Computed values

Pd6AgZn5 (Immm) / r²SCAN / 4d-projected electron count per Pd site in the occupied bands: 9.6 / palladium 4d band centre (filled states only, Fermi level at zero): -3.08 eV / 4d-projected electron count per Ag site in the occupied bands: 9.8 / silver 4d band centre (filled states only, Fermi level at zero): -4.80 eV / 3d-projected electron count per Zn site in the occupied bands: 10 / zinc 3d band centre (filled states only, Fermi level at zero): -7.38 eV
LaCoGe₃ (Cmmm, no. 65) / r²SCAN / 4s-projected electron count per Ge site in the occupied bands: 1.4 / germanium 4s band centre (filled states only, Fermi level at zero): -8.60 eV / 4p-projected electron count per Ge site in the occupied bands: 2.7 / germanium 4p band centre (filled states only, Fermi level at zero): -3.11 eV
LaMgSn₂ (P4/mmm, no. 123) / r²SCAN / 5p-projected electron count per Sn site in the occupied bands: 2.8 / tin 5p band centre (filled states only, Fermi level at zero): -2.34 eV
Ru(NH3)2(NO)Cl3 (P21/c) / r2SCAN+rVV10 / 4d-projected electron count per Ru site in the occupied bands: 6.3 / centroid of the occupied Ru 4d PDOS (E_VBM = 0): -2.51 eV / 2p-projected electron count per O site in the occupied bands: 3.9 / centroid of the occupied O 2p PDOS (E_VBM = 0): -7.00 eV / 2p-projected electron count per N site in the occupied bands: 3.7 / centroid of the occupied N 2p PDOS (E_VBM = 0): -6.61 eV